rhombohedral ZrMgN2 (space group R-3m), magnesium vacancy, in the growth that favours it most
functional: r2SCAN with HSE06 band edges
remark: further charges may be stable
formation energy with Fermi level at valence band top (charge +4): 2.60 eV
formation energy with Fermi level at valence band top (charge +3): 3.58 eV
formation energy with Fermi level at valence band top (charge +2): 4.49 eV
formation energy with Fermi level at valence band top (charge -2): 5.84 eV

alpha-quartz SiO2 (space group P3221), substitutional nitrogen on the oxygen site, in the growth that favours it most
functional: r2SCAN with HSE06 band edges
formation energy with Fermi level at valence band top (charge +1): 1.14 eV
formation energy with Fermi level at valence band top (charge 0): 2.52 eV
formation energy with Fermi level at valence band top (charge -1): 6.31 eV

CsTmS2 (space group R-3m), P on S's site, in the growth that favours it most
functional: r2SCAN+rVV10 with HSE06 band edges
formation energy with Fermi level at valence band top (charge +3): -0.23 eV
formation energy with Fermi level at valence band top (charge +2): 0.21 eV
formation energy with Fermi level at valence band top (charge +1): 0.82 eV
formation energy with Fermi level at valence band top (charge 0): 1.66 eV
formation energy with Fermi level at valence band top (charge -1): 2.99 eV

orthorhombic Sr4Ba3O7 (space group Immm), oxygen vacancy, site 4j at 0.5 0 0.07, in the growth that favours it most
functional: r2SCAN with HSE06 band edges
remark: further charges may be stable
formation energy with Fermi level at valence band top (charge +2): -4.85 eV
formation energy with Fermi level at valence band top (charge +1): -2.54 eV
formation energy with Fermi level at valence band top (charge 0): 1.21 eV

wurtzite InAs (space group P63mc), O on As's site, in the growth that favours it most
functional: r2SCAN+rVV10 with HSE06 band edges
formation energy with Fermi level at valence band top (charge +1): 1.20 eV
formation energy with Fermi level at valence band top (charge 0): 1.66 eV

rhombohedral LaSrAsSe (space group R3m), hydrogen interstitial, in the growth that favours it most
functional: r2SCAN+rVV10 with HSE06 band edges
formation energy with Fermi level at valence band top (charge +1): 0.26 eV
formation energy with Fermi level at valence band top (charge -1): 2.49 eV

tetragonal CdHgMg2Se4 (space group I-42m), substitutional lithium on the mercury site, in the growth that favours it most
functional: r2SCAN+rVV10 with HSE06 band edges
remark: further charges may be stable
formation energy with Fermi level at valence band top (charge +1): 1.09 eV
formation energy with Fermi level at valence band top (charge 0): 0.98 eV
formation energy with Fermi level at valence band top (charge -1): 1.35 eV

LiPrO2 (space group P21/c), Mg on Li's site, in the growth that favours it most
functional: r2SCAN with HSE06 band edges
formation energy with Fermi level at valence band top (charge +1): -3.06 eV

MgSO4 (space group Pnma), F on O's site, site 4c at 0.12 0.25 0.77, in the growth that favours it most
functional: r2SCAN with HSE06 band edges
formation energy with Fermi level at valence band top (charge +1): -1.63 eV
formation energy with Fermi level at valence band top (charge 0): 1.35 eV
formation energy with Fermi level at valence band top (charge -1): 5.49 eV

tetragonal CdRb2Cl4 (space group I4/mmm), substitutional lithium on the cadmium site, in the growth that favours it most
functional: r2SCAN+rVV10 with HSE06 band edges
remark: further charges may be stable
formation energy with Fermi level at valence band top (charge +1): 1.65 eV
formation energy with Fermi level at valence band top (charge 0): 0.74 eV
formation energy with Fermi level at valence band top (charge -1): 2.46 eV

tetragonal Sn2PtRuTa2 (space group I-42d), substitutional carbon on the tin site, in the growth that favours it most
functional: r2SCAN with HSE06 band edges
remark: further charges may be stable
formation energy with Fermi level at valence band top (charge +4): 5.03 eV
formation energy with Fermi level at valence band top (charge +3): 5.36 eV
formation energy with Fermi level at valence band top (charge +2): 5.36 eV
formation energy with Fermi level at valence band top (charge +1): 5.74 eV
formation energy with Fermi level at valence band top (charge 0): 5.97 eV
formation energy with Fermi level at valence band top (charge -1): 7.10 eV

NbRhGe (space group F-43m), C on Ge's site, in the growth that favours it most
functional: r2SCAN with HSE06 band edges
remark: further charges may be stable
formation energy with Fermi level at valence band top (charge 0): 4.51 eV

orthorhombic In2SrS4 (space group Fddd), substitutional nickel on the indium site, site 32h at 0.09 0 0.95, in the growth that favours it most
functional: r2SCAN+rVV10 with HSE06 band edges
remark: further charges may be stable
formation energy with Fermi level at valence band top (charge -3): 10.03 eV

trigonal Tb2SiCl2 (space group P-3m1), substitutional nitrogen on the silicon site, in the growth that favours it most
functional: r2SCAN+rVV10 with HSE06 band edges
formation energy with Fermi level at valence band top (charge +1): 0.94 eV
formation energy with Fermi level at valence band top (charge 0): 1.12 eV

cubic Nb3Sb2Te5 (space group I-43m), hydrogen interstitial, in the growth that favours it most
functional: r2SCAN with HSE06 band edges
formation energy with Fermi level at valence band top (charge +1): 0.87 eV
formation energy with Fermi level at valence band top (charge 0): 1.97 eV

type-II clathrate Ge (space group Fd-3m), In on Ge's site, site 96g at 0.07 0.07 0.37, in the growth that favours it most
functional: r2SCAN with HSE06 band edges
formation energy with Fermi level at valence band top (charge +3): 1.84 eV
formation energy with Fermi level at valence band top (charge +2): 1.28 eV
formation energy with Fermi level at valence band top (charge 0): 1.19 eV
formation energy with Fermi level at valence band top (charge -1): 1.80 eV

trigonal ZnCdTe2 (space group P3m1), zinc vacancy, in the growth that favours it most
functional: r2SCAN+rVV10 with HSE06 band edges
formation energy with Fermi level at valence band top (charge +3): 2.39 eV
formation energy with Fermi level at valence band top (charge +2): 1.95 eV
formation energy with Fermi level at valence band top (charge +1): 2.60 eV
formation energy with Fermi level at valence band top (charge 0): 1.76 eV
formation energy with Fermi level at valence band top (charge -1): 1.93 eV
formation energy with Fermi level at valence band top (charge -2): 2.23 eV

tetragonal Zn2CdMgTe4 (space group I-42m), cadmium vacancy, in the growth that favours it most
functional: r2SCAN+rVV10 with HSE06 band edges
formation energy with Fermi level at valence band top (charge +3): 2.04 eV
formation energy with Fermi level at valence band top (charge 0): 2.07 eV
formation energy with Fermi level at valence band top (charge -1): 2.27 eV
formation energy with Fermi level at valence band top (charge -2): 3.22 eV

wurtzite ZnO (space group P63mc), Zn vacancy, in the growth that favours it most
functional: r2SCAN with HSE06 band edges
remark: further charges may be stable
formation energy with Fermi level at valence band top (charge -2): 6.61 eV

2H-CuYO2, hydrogen interstitial, in the growth that favours it most
functional: r2SCAN with HSE06 band edges
formation energy with Fermi level at valence band top (charge +1): 0.40 eV
formation energy with Fermi level at valence band top (charge -1): 3.90 eV

monoclinic Bi2Te3 (space group C2/m), substitutional oxygen on the tellurium site, site 4i at 0.36 0 0.5, in the growth that favours it most
functional: r2SCAN+rVV10 with HSE06 band edges
formation energy with Fermi level at valence band top (charge +2): 0.76 eV
formation energy with Fermi level at valence band top (charge 0): 0.94 eV
formation energy with Fermi level at valence band top (charge -2): 2.43 eV

La3YO6 (space group Ia-3), La on Y's site, in the growth that favours it most
functional: r2SCAN with HSE06 band edges
remark: Its formation energy is below zero at every Fermi level, so either the crystal takes up this defect in bulk, or a competing phase that would limit it isn't listed
formation energy with Fermi level at valence band top (charge 0): -0.21 eV

triclinic SnAu2K2S4 (space group P-1), substitutional fluorine on the sulfur site, site 2i at 0.21 0.5 0.26, in the growth that favours it most
functional: r2SCAN+rVV10 with HSE06 band edges
formation energy with Fermi level at valence band top (charge +1): 0.23 eV
formation energy with Fermi level at valence band top (charge 0): 1.96 eV
formation energy with Fermi level at valence band top (charge -1): 3.23 eV

beta-InSe (space group P63/mmc), Cl on Se's site, in the growth that favours it most
functional: r2SCAN+rVV10 with HSE06 band edges
remark: further charges may be stable
formation energy with Fermi level at valence band top (charge +1): 0.05 eV
formation energy with Fermi level at valence band top (charge -1): 2.33 eV

PbCl2-type CaF2, copper interstitial, in the growth that favours it most
functional: r2SCAN with HSE06 band edges
remark: further charges may be stable
formation energy with Fermi level at valence band top (charge +2): -4.43 eV
formation energy with Fermi level at valence band top (charge +1): -0.90 eV
formation energy with Fermi level at valence band top (charge 0): 6.88 eV
formation energy with Fermi level at valence band top (charge -1): 13.13 eV

orthorhombic KRbS (space group Pnma), hydrogen interstitial, in the growth that favours it most
functional: r2SCAN+rVV10 with HSE06 band edges
formation energy with Fermi level at valence band top (charge +1): -0.39 eV
formation energy with Fermi level at valence band top (charge 0): 1.60 eV
formation energy with Fermi level at valence band top (charge -1): 4.31 eV

rhombohedral BiKS2 (space group R-3m), bismuth on the sulfur site, in the growth that favours it most
functional: r2SCAN+rVV10 with HSE06 band edges
remark: further charges may be stable
formation energy with Fermi level at valence band top (charge +3): -0.71 eV
formation energy with Fermi level at valence band top (charge +2): 0.19 eV
formation energy with Fermi level at valence band top (charge +1): 1.06 eV
formation energy with Fermi level at valence band top (charge 0): 2.01 eV
formation energy with Fermi level at valence band top (charge -1): 3.05 eV

alpha-AgMgSb, substitutional chromium on the magnesium site, in the growth that favours it most
functional: r2SCAN with HSE06 band edges
remark: further charges may be stable
formation energy with Fermi level at valence band top (charge +1): 0.93 eV
formation energy with Fermi level at valence band top (charge 0): 0.69 eV

α-Ge3N4, substitutional neodymium on the germanium site, site 6c at 0.08 0.51 0, in equilibrium with the phases into which the crystal would decompose
functional: r2SCAN with HSE06 band edges
formation energy with Fermi level at valence band top (charge +3): 2.87 eV
formation energy with Fermi level at valence band top (charge +2): 3.58 eV
formation energy with Fermi level at valence band top (charge +1): 4.93 eV
formation energy with Fermi level at valence band top (charge 0): 4.63 eV
formation energy with Fermi level at valence band top (charge -1): 5.68 eV

tetragonal CuBaSeF (space group P4/nmm), fluorine on the selenium site, in the growth that favours it most
functional: r2SCAN with HSE06 band edges
remark: further charges may be stable
formation energy with Fermi level at valence band top (charge +1): 0.95 eV
formation energy with Fermi level at valence band top (charge -1): 3.12 eV

monoclinic ZnGeAsP (space group Cc), arsenic vacancy, in the growth that favours it most
functional: r2SCAN with HSE06 band edges
remark: further charges may be stable
formation energy with Fermi level at valence band top (charge +1): 2.06 eV
formation energy with Fermi level at valence band top (charge 0): 1.85 eV
formation energy with Fermi level at valence band top (charge -1): 2.45 eV

AcBi3S6 (space group P21/m), Ac vacancy, in the growth that favours it most
functional: r2SCAN+rVV10 with HSE06 band edges
remark: further charges may be stable
formation energy with Fermi level at valence band top (charge +1): 1.63 eV
formation energy with Fermi level at valence band top (charge -1): 3.06 eV
formation energy with Fermi level at valence band top (charge -3): 4.66 eV